Computed values

NaBi3 [P63/mmc], neutral Bi on the Na site, 24-atom cell, Bi-rich by DFT (PBEsol) → defect formation energy 0.71 eV
nickel hexathiohypodiphosphate [C2/m], neutral S on the Ni site, 30-atom cell, from the pure elements by vdW-DF (remark: doubtful: it includes the strain energy of another functional's geometry) → defect formation energy 3.23 eV
cobalt metal [Fm-3m] by DFT (PBE) → net moment 1.67 μB per atom [observed: saturation moment per atom = 1.7 μB (fcc, approximate value)]
A15 V3Si [Pm-3n] by DFT (r2SCAN) (remark: doubtful: the average over energy may be far from the value at the Fermi level itself, and can even change the other way) → density of states within about 0.4 eV of the Fermi level 1.101 states/eV per atom
Ag2PbSiS4 [Aem2] by DFT (PBEsol) → density 5.321 g/cm³, mean distance to the nearest neighbour 2.302 Å, lattice constant a 6.970 Å, lattice constant b 7.224 Å, lattice constant c 14.36 Å, mean distance from Si to its 4 nearest neighbours 2.161 Å
titanium(III) nitride, (110) slab, 7.5 Å film by DFT (PBEsol) → density of states within about 0.2 eV of the Fermi level 0.495 states/eV per atom
GaAl2As3 [Imm2], (010) slab, 12.1 Å film by PBE+D4 → electron affinity 3.95 eV
δ-AuSn [P63/mmc] by TPSS (remark: doubtful) → density of states within about 0.4 eV of the Fermi level 0.329 states/eV per atom
GeSi2N4 [P21/m], C substituting for N (site 2 of 4), 12.5% C by DFT (PBEsol) → net spin moment of the cell 0.991 μB, largest spin moment on one atom 0.529 μB
beta-AlGaO3 by revPBE+D3 → energy of formation -2.41 eV per atom
cubic SrTiO3 [Pm-3m], neutral Ti-on-Sr antisite, 40-atom cell by DFT (PBEsol) → mean outward shift of the defect site's first shell of neighbours -0.056 Å, largest shift of a host atom 0.056 Å
HfMoSi [Pnma], (010) slab, 5.2 Å film by DFT (PBE) → density of states within about 0.2 eV of the Fermi level 0.911 states/eV per atom